{"compound": "Ba₂Cu₂HfS₅ (010) surface", "space_group": "C2/m", "system": "film 7.8 angstroms in thickness", "method": "r²SCAN", "ionization potential (IP) [eV]": 4.27}